Computed values

* Be-doped, O-deficient tetragonal Hf$_{0.5}$Zr$_{0.5}$O$_{2}$ (P42/nmc) with Be on 3.12% of cation sites and compensating vacancies on 1.56% of O sites, lattice-matched to the polar phase's (001) plane under +2% biaxial strain, own minimum-energy orientation, cation disorder from a single Zr$_{16}$Hf$_{15}$BeO$_{63}$ SQS: LDA (remark: the same calculation in r2SCAN+rVV10 missed its lab check; the tetragonal cell is distorted, and is tetragonal only on average) energy relative to the polar Pca21 film 17.5 meV per formula unit
* polar Pca2₁ phase of HfO$_{2}$ with 6.25 cat.% Sr and compensating vacancies on 3.12% of O sites, lattice-matched to the polar phase's (001) plane under -2% biaxial strain, own minimum-energy orientation, cation disorder from a single Hf$_{30}$Sr$_{2}$O$_{62}$ SQS: LDA (remark: not checked against measurements) energy relative to the polar Pca21 film -24.1 meV per formula unit
* antipolar orthorhombic (Pbca) ZrO$_{2}$ doped with 12.5 cat.% Y, charge-compensated by oxygen vacancies on 3.12% of the O sites, lattice-matched to the polar phase's (001) plane under -2% biaxial strain, own minimum-energy orientation, cation disorder from a single Zr$_{28}$Y$_{4}$O$_{62}$ SQS: r2SCAN+rVV10 (remark: not checked against measurements; a more distorted form of the stress-free polar phase is lower) energy relative to the polar Pca21 film -49.8 meV per formula unit
* orthorhombic antipolar Hf$_{0.5}$Zr$_{0.5}$O$_{2}$ (space group No. 61, Pbca) containing uncompensated oxygen vacancies on 3.12% of the O sublattice, lattice-matched to the polar phase's (111) plane under 0% biaxial strain, own minimum-energy orientation, cation disorder from a single Hf$_{16}$Zr$_{16}$O$_{62}$ SQS: r2SCAN+rVV10 (remark: not checked against measurements) energy relative to the polar Pca21 film -18.1 meV per formula unit
* polar Pca2₁ phase of ZrO$_{2}$ with 6.25 cat.% Sr and compensating vacancies on 3.12% of O sites, lattice-matched to the polar phase's (001) plane under 0% biaxial strain, own minimum-energy orientation, cation disorder from a single Zr$_{30}$Sr$_{2}$O$_{62}$ SQS: r2SCAN (remark: not checked against measurements) energy relative to the polar Pca21 film 0.0 meV per formula unit
* Er-doped, O-deficient tetragonal Hf$_{0.5}$Zr$_{0.5}$O$_{2}$ (P42/nmc) with Er on 6.25% of cation sites and compensating vacancies on 1.56% of O sites, lattice-matched to the polar phase's (001) plane under -2% biaxial strain, own minimum-energy orientation, cation disorder from a single Hf$_{15}$Zr$_{15}$Er$_{2}$O$_{63}$ SQS: LDA (remark: the same calculation in r2SCAN+rVV10 missed its lab check) energy relative to the polar Pca21 film -10.1 meV per formula unit
* tetragonal (P42/nmc) HfO2 with Gd on 6.25% of the cation sites and compensating vacancies on 1.56% of the O sites, clamped to the polar phase's (111) plane at -2% biaxial strain, in its own lowest orientation, one quasi-random Hf30Gd2O63 cell: PBEsol (remark: the same calculation in r2SCAN+rVV10 missed its lab check; the tetragonal cell is distorted, and is tetragonal only on average) energy relative to the polar Pca21 film -0.8 meV per formula unit
* Ga-doped monoclinic ZrO$_{2}$ (P21/c) with Ga on 6.25% of cation sites and charge-compensating vacancies on 1.56% of O sites, lattice-matched to the polar phase's (001) plane under +1% biaxial strain, own minimum-energy orientation, cation disorder from a single Zr$_{30}$Ga$_{2}$O$_{63}$ SQS: r2SCAN+rVV10 (remark: not checked against measurements) energy relative to the polar Pca21 film -28.0 meV per formula unit